Calculated properties

* MgZrS3 in P21/m: DFT (r2SCAN) calculated E_g 1.42 eV